DFT results

At the DD-r²SCAN level, a Ga-on-P antisite in zinc-blende GaP (in its lowest form at each charge) (remark: not checked against measurements) shows a relaxation volume (charge state -1, electron reservoir at the VBM) of 7.8 Å3, a relaxation volume at charge -1, Fermi level at the bottom of the conduction band of 10.7 Å3, a sensitivity of the defect formation energy to biaxial tensile strain in the (001) plane, charge state -1, electron chemical potential at the VBM of -51 meV/%, a lowest slope of formation energy vs. tensile strain among defect orientations, uniaxial stress along [110], charge -1, Fermi level at the valence band maximum of -47 meV/% and a max ∂E_form/∂ε for [110] uniaxial stress, tension positive, maximum taken over orientations, charge state q = -1, εF = VBM of -3 meV/%.
At the DD-r²SCAN level, a S substitutional on O adjacent to a Zr substitutional on Si in alpha-quartz SiO2 in No. 154 (in its lowest form at each charge) (remark: not checked against measurements) shows an Ω_rel at q = 0 of 42.5 Å3, a slope of the defect formation energy versus biaxial strain in the (001) plane (tensile positive) for charge state 0 of -182 meV/%, a dE_f/dε for uniaxial stress ∥ [100] (ε > 0 in tension, q = 0, min. over orientations) of -125 meV/% and a rate of change of the formation energy with uniaxial-stress tensile strain along [100], q = 0, highest value over orientations of 12 meV/%.
At the HSE06 level, a Cl substitutional on O adjacent to a Mg substitutional on Zr in monoclinic ZrO2 (in its lowest form at each charge) (remark: not checked against measurements) shows a relaxation volume (charge state -2, electron reservoir at the VBM) of 8.9 Å3 and a relaxation volume at charge -2, Fermi level at the bottom of the conduction band of 10.0 Å3.
According to r2SCAN, a Ga substitutional on Si adjacent to a vanadium substitutional on Si in 4H-SiC (in its lowest form at each charge) (remark: not checked against measurements) has an Ω_rel at q = 0 of 6.2 Å3, a slope of the defect formation energy versus biaxial strain in the (001) plane (tensile positive) for charge state 0 of -198 meV/%, a dE_f/dε for uniaxial stress ∥ [100] (ε > 0 in tension, q = 0, min. over orientations) of -86 meV/% and a rate of change of the formation energy with uniaxial-stress tensile strain along [100], q = 0, highest value over orientations of -76 meV/%.
According to r2SCAN, Mg on Al's site next to a vacancy of Al in α-Al2O3 in R-3c (in its lowest form at each charge) (remark: the pair may not be bound; not checked against measurements) has a relaxation volume (charge state -3, electron reservoir at the VBM) of 10.8 Å3 and a relaxation volume at charge -3, Fermi level at the bottom of the conduction band of -13.0 Å3.
At the DD-r²SCAN level, a Cd substitutional on In adjacent to a P-on-In antisite in ZB InP (in its lowest form at each charge) shows a relaxation volume (charge state +1, electron reservoir at the VBM) of -15.6 Å3, a relaxation volume at charge +1, Fermi level at the bottom of the conduction band of -1.6 Å3, a minimum dE_f/dε over defect orientations for biaxial tensile strain in the (001) plane, q = +1, EF at the VBM of 53 meV/%, a maximum dE_f/dε over defect orientations for biaxial tensile strain in the (001) plane, q = +1, EF at the VBM of 68 meV/%, a lowest slope of formation energy vs. tensile strain among defect orientations, uniaxial stress along [110], charge +1, Fermi level at the valence band maximum of 24 meV/% and a max ∂E_form/∂ε for [110] uniaxial stress, tension positive, maximum taken over orientations, charge state q = +1, εF = VBM of 34 meV/%.
At the r2SCAN level, a S substitutional on O adjacent to a Zn substitutional on Ga in β-Ga2O3 (in its lowest form at each charge) (remark: not checked against measurements) shows a relaxation volume (charge state +3, electron reservoir at the VBM) of 18.6 Å3, a relaxation volume at charge +3, Fermi level at the bottom of the conduction band of 40.2 Å3, a sensitivity of the defect formation energy to biaxial tensile strain in the (001) plane, charge state +3, electron chemical potential at the VBM of -88 meV/% and a dE^f/dε under [100] uniaxial tension, charge state +3, EF = EV of 80 meV/%.
At the DD-r²SCAN level, a F substitutional on N adjacent to a Fe substitutional on Ga in wurtzite GaN in No. 186 (in its lowest form at each charge) (remark: not checked against measurements) shows a relaxation volume (charge state +2, electron reservoir at the VBM) of 7.0 Å3, a relaxation volume at charge +2, Fermi level at the bottom of the conduction band of 19.1 Å3, a sensitivity of the defect formation energy to biaxial tensile strain in the (001) plane, charge state +2, electron chemical potential at the VBM of -211 meV/%, a lowest slope of formation energy vs. tensile strain among defect orientations, uniaxial stress along [100], charge +2, Fermi level at the valence band maximum of -73 meV/% and a max ∂E_form/∂ε for [100] uniaxial stress, tension positive, maximum taken over orientations, charge state q = +2, εF = VBM of -68 meV/%.
At the DD-r²SCAN level, Lu on Hf's site next to interstitial Cu in monoclinic HfO2 in P21/c (in its lowest form at each charge) (remark: not checked against measurements) shows a relaxation volume (charge state +2, electron reservoir at the VBM) of 11.5 Å3, a relaxation volume at charge +2, Fermi level at the bottom of the conduction band of 14.0 Å3, a sensitivity of the defect formation energy to biaxial tensile strain in the (001) plane, charge state +2, electron chemical potential at the VBM of -231 meV/% and a dE^f/dε under [100] uniaxial tension, charge state +2, EF = EV of -95 meV/%.
At the r2SCAN level, P on Si's site near Si on Ti's site in titanium silicide TiSi2 in No. 70 (with a the shortest axis and c the longest) (remark: another form has nearly the same energy) shows a relaxation volume V_rel calculated with a supercell of 192 lattice sites of 0.6 Å3, a nearest defect atom–Si distance of 2.48 Å and a Bader charge of the P defect atom of -1.15 e.
At the DD-r²SCAN level, Cl on O's site next to Cl on O's site in Cu2O in Pn-3m (in its lowest form at each charge) (remark: not checked against measurements) shows an Ω_rel at q = 0 of -6.9 Å3, a minimum dE_f/dε over defect orientations for biaxial tensile strain in the (001) plane, charge state 0 of 0 meV/%, an upper bound over defect orientations of the formation energy change per unit tensile biaxial strain in the (001) plane, defect charge 0 of 30 meV/%, a dE_f/dε for uniaxial stress ∥ [110] (ε > 0 in tension, q = 0, min. over orientations) of -42 meV/% and a rate of change of the formation energy with uniaxial-stress tensile strain along [110], q = 0, highest value over orientations of 59 meV/%.
According to HSE06, a Pd substitutional on Ga in zinc-blende GaAs (in its lowest form at each charge) (remark: the spin is unsure) has an Ω_rel at q = 0 of 0.1 Å3, a slope of the defect formation energy versus biaxial strain in the (001) plane (tensile positive) for charge state 0 of -1 meV/% and a formation energy change per unit tensile strain under [110] uniaxial stress, defect charge 0 of 0 meV/%.
According to r2SCAN, a Ti substitutional on Zn in zinc telluride ZnTe in No. 216 (in its lowest form at each charge) (remark: not checked against measurements) has a relaxation volume (charge state +1, electron reservoir at the VBM) of 12.8 Å3, a relaxation volume at charge +1, Fermi level at the bottom of the conduction band of 28.9 Å3, a minimum dE_f/dε over defect orientations for biaxial tensile strain in the (001) plane, q = +1, EF at the VBM of -42 meV/%, a maximum dE_f/dε over defect orientations for biaxial tensile strain in the (001) plane, q = +1, EF at the VBM of -25 meV/%, a lowest slope of formation energy vs. tensile strain among defect orientations, uniaxial stress along [110], charge +1, Fermi level at the valence band maximum of -21 meV/% and a max ∂E_form/∂ε for [110] uniaxial stress, tension positive, maximum taken over orientations, charge state q = +1, εF = VBM of -12 meV/%.
According to r2SCAN, Br in an interstitial position in A-La2O3 (in the lowest form on its migration path) (remark: not checked against measurements) has a relaxation volume (charge state -1, electron reservoir at the VBM) of 44.1 Å3 and a relaxation volume at charge -1, Fermi level at the bottom of the conduction band of 43.8 Å3.
According to HSE06, a C substitutional on Si adjacent to a C substitutional on Si in beta-Si3N4 (in its lowest form at each charge) (remark: not checked against measurements) has a relaxation volume (charge state -2, electron reservoir at the VBM) of -7.8 Å3, a relaxation volume at charge -2, Fermi level at the bottom of the conduction band of -12.2 Å3, a sensitivity of the defect formation energy to biaxial tensile strain in the (001) plane, charge state -2, electron chemical potential at the VBM of 368 meV/%, a lowest slope of formation energy vs. tensile strain among defect orientations, uniaxial stress along [100], charge -2, Fermi level at the valence band maximum of 40 meV/% and a max ∂E_form/∂ε for [100] uniaxial stress, tension positive, maximum taken over orientations, charge state q = -2, εF = VBM of 230 meV/%.
At the r2SCAN level, an Al substitutional on Zn adjacent to a Zn vacancy defect in zinc-blende ZnSe (in its lowest form at each charge) (remark: not checked against measurements) shows an Ω_rel at q = 0 of -10.9 Å3, a minimum dE_f/dε over defect orientations for biaxial tensile strain in the (001) plane, charge state 0 of 8 meV/%, an upper bound over defect orientations of the formation energy change per unit tensile biaxial strain in the (001) plane, defect charge 0 of 51 meV/%, a dE_f/dε for uniaxial stress ∥ [110] (ε > 0 in tension, q = 0, min. over orientations) of 4 meV/% and a rate of change of the formation energy with uniaxial-stress tensile strain along [110], q = 0, highest value over orientations of 40 meV/%.
According to r2SCAN, interstitial I in W in Pm-3n (most stable site, I next to 9 W, host W displaced off the lattice sites) (remark: rough, from a coarse k-mesh) has a defect relaxation volume of 28.5 Å3.
At the HSE06 level, P in an interstitial position in cubic Sc2O3 in No. 206 (in the lowest form on its migration path) (remark: a rival form or path lies close; not checked against measurements) shows a relaxation volume (charge state -1, electron reservoir at the VBM) of 17.9 Å3 and a relaxation volume at charge -1, Fermi level at the bottom of the conduction band of 16.6 Å3.
At the HSE06 level, an O substitutional on F adjacent to an O substitutional on F in calcium fluoride CaF2 in No. 225 (in its lowest form at each charge) (remark: an unsure charge correction; not checked against measurements) shows a relaxation volume (charge state +2, electron reservoir at the VBM) of 16.1 Å3 and a relaxation volume at charge +2, Fermi level at the bottom of the conduction band of 40.4 Å3.
At the HSE06 level, a substitutional Se impurity adjacent to N in an interstitial position in diamond cubic Si in No. 227 (in its lowest form at each charge) shows a relaxation volume (charge state +1, electron reservoir at the VBM) of 14.9 Å3, a relaxation volume at charge +1, Fermi level at the bottom of the conduction band of 12.0 Å3, a minimum dE_f/dε over defect orientations for biaxial tensile strain in the (001) plane, q = +1, EF at the VBM of -150 meV/%, a maximum dE_f/dε over defect orientations for biaxial tensile strain in the (001) plane, q = +1, EF at the VBM of -44 meV/%, a lowest slope of formation energy vs. tensile strain among defect orientations, uniaxial stress along [110], charge +1, Fermi level at the valence band maximum of -135 meV/% and a max ∂E_form/∂ε for [110] uniaxial stress, tension positive, maximum taken over orientations, charge state q = +1, εF = VBM of 9 meV/%.
According to DD-r²SCAN, a Zn substitutional on Al adjacent to a Zn substitutional on Al in wurtzite AlN in No. 186 (in its lowest form at each charge) (remark: not checked against measurements) has an Ω_rel at q = 0 of 8.5 Å3, a slope of the defect formation energy versus biaxial strain in the (001) plane (tensile positive) for charge state 0 of -272 meV/%, a dE_f/dε for uniaxial stress ∥ [100] (ε > 0 in tension, q = 0, min. over orientations) of -102 meV/% and a rate of change of the formation energy with uniaxial-stress tensile strain along [100], q = 0, highest value over orientations of -94 meV/%.
According to HSE06, a Na substitutional on Cd adjacent to a Cd vacancy defect in sphalerite-type CdTe (in its lowest form at each charge) (remark: not checked against measurements) has a relaxation volume (charge state -1, electron reservoir at the VBM) of -15.6 Å3, a relaxation volume at charge -1, Fermi level at the bottom of the conduction band of -29.4 Å3, a minimum dE_f/dε over defect orientations for biaxial tensile strain in the (001) plane, q = -1, EF at the VBM of -6 meV/%, a maximum dE_f/dε over defect orientations for biaxial tensile strain in the (001) plane, q = -1, EF at the VBM of 94 meV/%, a lowest slope of formation energy vs. tensile strain among defect orientations, uniaxial stress along [110], charge -1, Fermi level at the valence band maximum of -4 meV/% and a max ∂E_form/∂ε for [110] uniaxial stress, tension positive, maximum taken over orientations, charge state q = -1, εF = VBM of 78 meV/%.
At the r2SCAN level, O trapped at a vacancy of Ta in tantalum nitride Ta5N6 in No. 193 (the lowest of the inequivalent Ta sites, O next to 2 Ta and 4 N) (remark: the real crystal is probably full of vacancies, unlike this ideal one; rough, from a coarse k-mesh) shows a defect relaxation volume of 6.8 Å3.
According to r2SCAN, Zr in an interstitial position in tetragonal rutile SnO2 (in the lowest form on its migration path) (remark: not checked against measurements) has a relaxation volume (charge state +4, electron reservoir at the VBM) of 17.4 Å3 and a relaxation volume at charge +4, Fermi level at the bottom of the conduction band of 51.6 Å3.